gaseous LuS, name: lutetium monosulfide by ωB97M-V//ωB97X-D3(BJ) (remark: not checked against measurements) → IP_vert 6.89 eV, adiabatic ionization energy (AIE) 6.87 eV, EA (vertical) 1.92 eV, adiabatic electron affinity (AEA) 2.00 eV, vertical detachment energy of the anion 2.02 eV
gaseous Ti(OiPr)4, name: tetraisopropoxotitanium (TTIP) by r2SCAN-D4//ωB97X-D3(BJ) (remark: not checked against measurements) → IP_vert 8.30 eV, adiabatic ionization energy (AIE) 8.15 eV, adiabatic electron affinity (AEA) 0.11 eV, vertical detachment energy of the anion 0.77 eV
gaseous V(OMe)3, name: trimethoxovanadium by PBE0-D3(BJ)//ωB97X-D3(BJ) (remark: not checked against measurements) → IP_vert 7.39 eV, adiabatic ionization energy (AIE) 6.58 eV, adiabatic electron affinity (AEA) 0.76 eV, vertical detachment energy of the anion 1.57 eV
gaseous Fe(NO), name: nitrosyliron by B2GP-PLYP-D3(BJ)//ωB97X-D3(BJ) (remark: not checked against measurements; a ground state's spin is unsure) → IP_vert 7.38 eV, adiabatic ionization energy (AIE) 7.27 eV, EA (vertical) 1.24 eV, adiabatic electron affinity (AEA) 1.32 eV
gaseous La(iPr-fmd)2, name: bis(N,N'-diisopropylformamidinato)lanthanum by PBE0-D3(BJ)//ωB97X-D3(BJ) (remark: not checked against measurements) → IP_vert 4.22 eV, adiabatic ionization energy (AIE) 4.00 eV, adiabatic electron affinity (AEA) 0.06 eV, vertical detachment energy of the anion 0.19 eV
gaseous TaI3, name: tantalum triiodide by ωB97M-V//ωB97X-D3(BJ) (remark: not checked against measurements; a ground state's spin is unsure) → IP_vert 7.26 eV, adiabatic ionization energy (AIE) 7.16 eV, adiabatic electron affinity (AEA) 2.03 eV
gaseous CHCl=CHCl, name: (Z)-1,2-dichloroethylene by ωB97M-V//ωB97X-D3(BJ) → IP_vert 9.66 eV
gaseous FeF2, name: iron difluoride by B2GP-PLYP-D3(BJ)//ωB97X-D3(BJ) (remark: not checked against measurements) → IP_vert 11.13 eV, adiabatic ionization energy (AIE) 10.97 eV